Computed values

C, B_C in a sheet, site fraction 1/32 by PBE+D3 → work function 5.25 eV
Mo3WSe6Te2 (space group P3m1), Bi_Te (site 1 of 2), site fraction 1/6 by PBE+D3(BJ) → lattice constant a 3.324 Å, lattice constant c 26.09 Å, mean distance from the doped site to its 3 nearest neighbours 2.894 Å, change in volume per atom -0.093 %
SnHgNP (space group P3m1), neutral Sn_i, 36-atom supercell, elemental reference states by optB88-vdW (remark: doubtful: it includes the strain energy of another functional's geometry) → formation energy 0.51 eV
BiSbSe2Te (space group R3m), freestanding sheet, 1-layer slab by r2SCAN+D3(BJ) → cleavage energy 0.33 J/m²